DFT results

Compound	Method	Remark	Standard deviation over sites at the top of the valence band of the transition level (+2/0) [eV]	Standard deviation over sites at the top of the valence band of the transition level above valence band (+2/0) [eV]
self-trapped holes (a peroxide at charge +2) in amorphous InGaZnO4 of low density (5.53 g/cm³)	HISS	a learned potential made the glass; not checked against measurements, and a related check on crystals missed	0.23	0.21